First-principles data

Q: What does r2SCAN meta-GGA give for tetragonal Pt₅Zn(110) [P4/mmm, No. 123] (9.7 Å thick)?
A: The WF is 5.49 eV.

Q: What does DFT (PBEsol) give for hexagonal Mg₃Y₃Pd₂Au(101̄0) [P6̄2m, No. 189] (12.9 Å thick)?
A: The WF is 3.28 eV.

Task: estimate the r2SCAN meta-GGA result for the (100) surface of MgScHf [P4/nmm] (9.5 Å film).
Answer: WF 3.36 eV

Task: estimate the DFT (PBEsol) result for a (110) film of RhPt4 (about 9 Å thick ({210} on the underlying cubic axes), with Pd for the outermost Pt).
Answer: WF 5.02 eV

Q: What does HSE06 hybrid DFT give for a (112̄0) slab of Ag₅Al (≈9-Å-thick layer, film plane {110} in the underlying cubic frame, outermost Ag exchanged for Pd)?
A: The WF is 4.63 eV.

Task: estimate the r2SCAN meta-GGA result for a (010) slab of CoPt₃Ni₃ (approximately 7 Å thick, indexed in the unit cell of the ordered structure).
Answer: WF 5.05 eV

Q: What does r2SCAN+rVV10 give for α-Sr₂CrO₄(001) (18.8 Å thick)?
A: The WF is 3.13 eV.

Task: estimate the DFT (PBEsol) result for the (010) surface of Nb2Co3Cu [Ama2] (12.3 Å film).
Answer: WF 4.31 eV

Q: What does optB88-vdW give for the (110) surface of TiNb2Mo [Fm-3m] (9.1 Å film)?
A: The WF is 4.58 eV.

Task: estimate the HSE06 hybrid DFT result for orthorhombic Ti₂Ru(110) [Cmcm, No. 63] (8.9 Å thick).
Answer: WF 3.31 eV

Task: estimate the HSE06 hybrid DFT result for a (001) film of Co2Ag2Cu (about 11 Å thick (on the ordered crystal's own axes), with Ni for the outermost Ag).
Answer: WF 4.06 eV

Task: estimate the DFT (PBEsol) result for orthorhombic ScAgTe₂O₈(010) [Cmmm, No. 65] (10.7 Å thick).
Answer: WF 5.85 eV

Q: What does DFT (PBEsol) give for tetragonal Ta₂NbMo₅(100) [I4/mmm, No. 139] (11.2 Å thick)?
A: The WF is 4.60 eV.

Task: estimate the DFT (PBEsol) result for rhombohedral MnCo₃(0001) [R3̄m, No. 166] (9.9 Å thick).
Answer: WF 5.14 eV

Task: estimate the r2SCAN meta-GGA result for tetragonal Nb₄N₅(110) [I4/m, No. 87] (9.7 Å thick) (remark: doubtful).
Answer: WF 3.42 eV

Q: What does DFT (PBEsol) give for the (100) surface of Y2Ag2Sn [P4/mbm] (7.6 Å film)?
A: The WF is 3.37 eV.

Task: estimate the r2SCAN meta-GGA result for monoclinic La₂CoAg(110) [P2₁/m, No. 11] (10.3 Å thick).
Answer: WF 2.85 eV

Task: estimate the r2SCAN meta-GGA result for rhombohedral Zr₂InN(112̄0) [R3̄m, No. 166] (6.5 Å thick).
Answer: WF 3.20 eV

Task: estimate the r2SCAN+SOC result for tetragonal Ti₄AgZn(110) [P4/mmm, No. 123] (6.2 Å thick).
Answer: WF 4.22 eV

Task: estimate the HSE06 hybrid DFT result for monoclinic PtAg₃(010) [C2/m, No. 12] (4.2 Å thick).
Answer: WF 4.18 eV

Task: estimate the r2SCAN meta-GGA result for tetragonal YVGe(100) [P4/nmm, No. 129] (9.6 Å thick) (remark: doubtful).
Answer: WF 3.57 eV

Q: What does r2SCAN meta-GGA give for rhombohedral Sc₄RuZnGa₂(101̄0) [R3̄m, No. 166] (6.7 Å thick)?
A: The WF is 3.52 eV.

Q: What does r2SCAN meta-GGA give for the (110) surface of Mo3Cr [P4/mmm] (4.3 Å film)?
A: The WF is 4.50 eV.

Q: What does HISS give for orthorhombic Hf₂AlSi₂(100) [Immm, No. 71] (3.8 Å thick) (remark: doubtful: the cells may differ in a second way, such as a distortion that only some of them made, so their differences needn't come from the stated change)?
A: The WF is 4.63 eV.

Task: estimate the r2SCAN meta-GGA result for the (110) surface of Ta8Nb [I4/mmm] (13.9 Å film).
Answer: WF 4.82 eV

Q: What does HSE12s give for tetragonal Ba₈Ca(100) [I4/mmm, No. 139] (19.1 Å thick)?
A: The WF is 2.34 eV.

Q: What does r2SCAN meta-GGA give for the (10-11) surface of Au5In2Sb2 [P-3m1] (13.7 Å film)?
A: The WF is 4.57 eV.

Q: What does HSE06 hybrid DFT give for a (100) slab of Fe₂Co₃Ni₂ (approximately 8 Å thick, indexed in the unit cell of the ordered structure)?
A: The WF is 3.89 eV.

Task: estimate the r2SCAN+rVV10 result for tetragonal Fe₆CoPt₂Ni(110) [P4mm, No. 99] (7.7 Å thick).
Answer: WF 4.88 eV

Q: What does r2SCAN+SOC give for trigonal MgY₂Rh₃(101̄0) [P3̄m1, No. 164] (4.0 Å thick)?
A: The WF is 3.02 eV.

Task: estimate the HSE06 hybrid DFT result for tetragonal MoNi₂Si₂(100) [P4/mbm, No. 127] (6.7 Å thick).
Answer: WF 5.20 eV

Task: estimate the r2SCAN meta-GGA result for tetragonal Fe₂Co₂Ni(100) [I4mm, No. 107] (4.9 Å thick).
Answer: WF 4.33 eV